First-principles data

Calculations on LiCu2Al (space group Fm-3m) with r²SCAN yield a calculated band gap E_g of 0.00 eV.
With r2SCAN0, we obtain for monoclinic Al₂CsF₇ (space group P2/m) a calculated band gap E_g of 10.54 eV.
Calculations on orthorhombic TaLaF₈ (space group Cccm) with r²SCAN yield a calculated band gap E_g of 5.83 eV.
With r2SCAN+rVV10, we obtain for TiTa3Nb3Mo (space group Pmm2) a calculated band gap E_g of 0.00 eV.
Calculations on triclinic AlHo₇Ba₁₂O₂₄ (space group P1̄) with DD-r2SCANH (remark: 4f levels left out) yield a calculated band gap E_g of 5.85 eV.
Calculations on LaCeTeF4 (space group R3m) with r2SCAN+U yield a calculated band gap E_g of 1.44 eV.
Calculations on Na2TiS3 (space group C2/m) with HSE yield a calculated band gap E_g of 2.09 eV.
In the lab, PbF2 (CaF2 type, Fm-3m) shows a band gap of 5.0 eV (approximate). With HSE, we obtain for α-PbF2 (space group Pnma) a calculated band gap E_g of 5.36 eV.
Calculations on cubic Na₃SbSe₄ with HSEsol yield a calculated band gap E_g of 1.99 eV.
Calculations on cubic SnInAu (space group F4̄3m) with r²SCAN yield a calculated band gap E_g of 0.00 eV.
Calculations on Na11Pd2Au7 (space group Cm) with r²SCAN yield a calculated band gap E_g of 0.00 eV.
Calculations on FeSbO3 (space group P4mm) with PBE+U yield a calculated band gap E_g of 1.12 eV.